Within transition-state theory on optB88-vdW//r²SCAN+rVV10 (no better than guessing on published processes), the initial uptake of tricarbonyl(trimethylenemethane)ruthenium after the inhibitor acetic acid (100 Pa; a full layer wherever it stays) on W(110) (clean) vs. a-SiO$_{2}$ (4.1 OH nm⁻²) (precursor at 10 Pa) (remark: r2SCAN+rVV10 missed its lab check on sticking probabilities; first steps on ideal surfaces, not a film's selectivity; one patch of a glass that a learned potential made; the limits are for a further step that takes 1 s or no time; the reference surface relaxed to a lower form; the slab has a lower form; this approach missed its lab check on selectivity; uptake on SiO2 may be too high; uptake on W(110) is rough) is found to have a lower limit of log10 of the uptake rate on W(110) over that on SiO2 (150 °C) of -3.0 and a upper limit of log10 of the uptake rate on W(110) over that on SiO2 (150 °C) of -1.4.